Task: estimate the PBEsol result for Fe grown pseudomorphically on fcc Co(110) (remark: the same calculation in r2SCAN+rVV10 missed its lab check on wetting).
Answer: energy per atom to add ML 1, referenced to strain-free bulk metal (negative if wetting) 0.01 eV, formation energy per atom of monolayer 2 relative to the unstrained bulk metal 0.20 eV, formation energy per atom of monolayer 3 relative to the unstrained bulk metal 0.14 eV, Δγ = (E$_{ML}$/sub − E$_{sub}$ − N E$_{bulk}$)/A 0.02 J/m^2, energy released per atom on forming the first monolayer from free gas-phase atoms (positive if exothermic) 5.64 eV and energy per atom to bury the first monolayer beneath the top substrate layer 0.09 eV